hexagonal CrSi<sub>2</sub> | HSE06 | theoretical bandgap 1.40 eV [experiment: band gap = 0.35 eV (C40, thermal gap, resistivity and Hall effect)]
barium lead hafnium oxide BaPbHf<sub>2</sub>O<sub>6</sub> (No. 6) | HSE06 | theoretical bandgap 4.95 eV
Zr2Sn2S7Se (P3m1), at 2 GPa | r2SCAN+rVV10 | theoretical bandgap 0.69 eV
molybdenum iron nickel boride Mo<sub>4</sub>FeNiB<sub>4</sub> (No. 12) | r2SCAN | theoretical bandgap 0.00 eV
ordered CdSe<sub>0.5</sub>S<sub>0.25</sub>Te<sub>0.25</sub> (No. 25), -3% uniaxial strain parallel to [100] | PBEsol (remark: doubtful: the gap is so narrow that the bands may be crossed or inverted) | theoretical bandgap 0.13 eV
rutile ZnF<sub>2</sub> (No. 136) | revPBE | theoretical bandgap 3.70 eV [experiment: band gap = 7.0 eV]
half-Heusler TiPtSn, under biaxial strain of +3% in the (001) plane, other dimensions fixed | PBE | theoretical bandgap 0.66 eV
ordered Ga<sub>0.75</sub>Al<sub>0.25</sub>N (No. 8), uniaxial [001] strain of +3%, laterally clamped | HSE06@PBE | theoretical bandgap 3.44 eV [experiment: Ga0.75Al0.25N (alloy): optical gap = 4.2 eV (film, nanostructure, 10 K, approximate absorption edge, waveguide layer in GaN quantum dot heterostructure, photoluminescence excitation)]